First-principles data

(111) facet of In₂O₃ in the bixbyite structure, hydroxylated to 3.4 bridging OH per nm², In atom (in C2H6InO3; bonded to 2 C, and to 2 O of the surface) of the adsorbed product of the step O-InMe2* + O3 → O-InMe(CH2-OOOH)* (earlier: InMe3 binds at O-H and loses Me as CH4), θ = 0.56 nm⁻² by r2SCAN+rVV10 (remark: the product may have lower forms) -> minimum bond distance r_min(In–C) 2.16 Å, d_max(In–C) 2.20 Å, minimum In–O bond distance to the substrate 2.12 Å, longest In–O(surf) bond length 2.16 Å, vertical position with respect to the top non-H surface atom prior to adsorption 1.6 Å